With HISS, we obtain for a Si dangling bond (backed by three O) with added NH2 near the interface of SiO2 on Si0.75Ge0.25(001) strained to Si (3.6 Å into the amorphous SiO2 from interface 2) (remark: one site in one model; the site was built around H, so may be tight; a lower structure may be missing; not checked against measurements) a ΔE of passivation with N2 and H2 molecular references at E_F = E_midgap(Si0.75Ge0.25), negative = exothermic of -3.73 eV and a NH3-based passivation reaction energy with 1/2 H2 by-product (negative if exothermic), Fermi energy at mid-gap of Si0.75Ge0.25 of -2.50 eV.